| crystal | case | theory | remark | result |
|---|---|---|---|---|
| a free-standing (011) film of 3 cation layers cut from polar orthorhombic (Pca21) HfO2 | polar axis c, bare, faces named by its polarization as cut | r2SCAN+rVV10 | not checked against measurements | energy of the crystal that it was cut from relative to the bulk monoclinic (P21/c) phase 44.8 meV per cation |
| polar o-phase (Pca21) ZrO2 (101) film with 8 layers of metal ions and vacuum on both sides | polarization along c, HCl adsorbed on both sides, 3 per side per 37 Å² surface cell | LDA on r2SCAN+rVV10 geometries | not checked against measurements | energy of the crystal that it was cut from relative to the bulk monoclinic (P21/c) phase 40.1 meV per cation |
| polar o-phase (Pca21) Hf0.5Zr0.5O2 (111) film with 5 layers of metal ions and vacuum on both sides | polar axis along c, alternating Hf/Zr layers, 3 F⁻ added to the positive face and 3 F substituted for O on the negative face per 1×2 cell (91 Å²) | r2SCAN on r2SCAN+rVV10 geometries | not checked against measurements | energy of the crystal that it was cut from relative to the bulk monoclinic (P21/c) phase 54.6 meV per cation; vacuum level at the polarization's positive face minus that at its negative face 0.60 eV |